Simulation summary

When Ag2AsO8PSr2 [Amm2] (uniaxial [010] strain of +2%) is calculated with PET-MAD-S 1.6 (machine-learned potential), the energy relative to the unstrained cell is 1.757 meV/atom and the uniaxial stress, positive in tension is 1.962 GPa.

We ran PET-OMat-S (machine-learned potential) on ordered MgS0.25Se0.75 [Pm-3m] (uniaxial [001] strain of -1.5%) and found that its energy relative to the unstrained cell is 1.532 meV/atom and its uniaxial stress, positive in tension is -1.668 GPa.

When B11 AgTi [P4/nmm] (uniaxial [110] strain of +2.4%) is calculated with EAM (force field), the energy relative to the unstrained cell is 1.334 meV/atom and the uniaxial stress, positive in tension is 1.044 GPa.

When Mg3SSe2 [Immm] ((001) plane strained biaxially by +2%) is calculated with DFT (PBEsol), the energy relative to the unstrained cell is 6.782 meV/atom and the mean in-plane stress, positive in tension is 2.786 GPa.

When CaIrO3-type magnesium metagermanate ((100) plane strained biaxially by +1%) is calculated with CHGNet 0.3.0 (machine-learned potential), the energy relative to the unstrained cell is 1.931 meV/atom and the mean in-plane stress, positive in tension is 3.314 GPa.

We ran GFN1-xTB (tight binding) on ZrSe3 (zirconium triselenide) [P21/m] ((001) plane strained biaxially by +3%) and found that its energy relative to the unstrained cell is 13.34 meV/atom and its mean in-plane stress, positive in tension is 3.084 GPa.

We ran MACE-MPA-0 (machine-learned potential) on AlB2GaO7Sr [R3] ((0001) plane strained biaxially by -1.5%) and found that its energy relative to the unstrained cell is 3.652 meV/atom and its mean in-plane stress, positive in tension is -2.674 GPa.

We ran PET-MAD-S 1.6 (machine-learned potential) on ordered In0.4Ga0.6P0.4As0.6 [Imm2] ((001) plane strained biaxially by -1%) and found that its energy relative to the unstrained cell is 1.366 meV/atom and its mean in-plane stress, positive in tension is -0.956 GPa.

We ran vdW-DF3-opt1 on SiC (carborundum) [P-6m2] (uniaxial [11-20] strain of -0.5%) and found that its energy relative to the unstrained cell is 0.531 meV/atom and its uniaxial stress, positive in tension is -2.342 GPa.

When B2 AuMg ((001) plane strained biaxially by +0.75%) is calculated with EAM (force field), the energy relative to the unstrained cell is -0.366 meV/atom and the mean in-plane stress, positive in tension is -0.402 GPa.

When h-BN-type magnesium monoxide ((11-20) plane strained biaxially by +0.75%) is calculated with rigid-ion Morse (force field), the energy relative to the unstrained cell is 0.558 meV/atom and the mean in-plane stress, positive in tension is 1.058 GPa.

We ran DFT (PBEsol) on fluorite cadmium difluoride (uniaxial [111] strain of -2.25%) and found that its energy relative to the unstrained cell is 1.341 meV/atom and its uniaxial stress, positive in tension is -1.388 GPa.

We ran DFT-LDA on AlBN2 [Cm] (+1.5% (001) biaxial strain, out-of-plane dimension fixed) and found that its energy relative to the unstrained cell is 6.754 meV/atom and its mean in-plane stress, positive in tension is 8.114 GPa.

When Si (elemental silicon) [Ia-3] ((111) plane strained biaxially by +0.5%) is calculated with LAK, the energy relative to the unstrained cell is 0.587 meV/atom and the mean in-plane stress, positive in tension is 1.055 GPa.

When InVO4 [Cmcm] (+1.5% shear strain between [010] and [001]) is calculated with PET-OMat-S (machine-learned potential), the energy relative to the unstrained cell is 0.457 meV/atom and the shear stress is 0.661 GPa.

When Ag2Ga2S3Te [C2] (+1.5% biaxial strain in the (001) plane) is calculated with DFT-LDA, the energy relative to the unstrained cell is 2.475 meV/atom and the mean in-plane stress, positive in tension is 1.183 GPa.

When GaInSSe2 [Cc] (-1.5% (010) biaxial strain, out-of-plane dimension fixed) is calculated with DFT (PBEsol), the energy relative to the unstrained cell is 2.684 meV/atom and the mean in-plane stress, positive in tension is -1.174 GPa.

When Hf2PtS5Se [P3m1] (uniaxial [1-100] strain of +2%) is calculated with r2SCAN+D3(BJ)-ATM, the energy relative to the unstrained cell is 3.982 meV/atom and the uniaxial stress, positive in tension is 2.942 GPa.

When O4ScY [Cm] ((010) plane strained biaxially by -1%) is calculated with DFT (PBEsol), the energy relative to the unstrained cell is 1.491 meV/atom and the mean in-plane stress, positive in tension is -2.041 GPa.

When Cd4HgTe5 [R3m] (+4.5% shear strain between [11-20] and [0001]) is calculated with Stillinger-Weber (force field), the energy relative to the unstrained cell is 3.632 meV/atom and the shear stress is 0.759 GPa.

We ran DFT-LDA on Mg3BN3 (magnesium boronitride) [P4/mmm] (+2.4% axial strain along [001] at fixed cross-section) and found that its energy relative to the unstrained cell is 4.965 meV/atom and its uniaxial stress, positive in tension is 6.407 GPa.

We ran r2SCAN meta-GGA on Ga4MnRe3Si4 [I4mm] (uniaxial [110] strain of +1.5%) and found that its energy relative to the unstrained cell is 2.976 meV/atom and its uniaxial stress, positive in tension is 4.753 GPa.

We ran SevenNet-l3i5 (machine-learned potential) on full-Heusler HfPd2Sn ((001) plane strained biaxially by +0.8%) and found that its energy relative to the unstrained cell is -0.156 meV/atom and its mean in-plane stress, positive in tension is -0.167 GPa.

We ran PET-OMat-S (machine-learned potential) on Sn5GeSi3C [Cm] (-3% biaxial strain in the (001) plane) and found that its energy relative to the unstrained cell is 15.26 meV/atom and its mean in-plane stress, positive in tension is -3.305 GPa.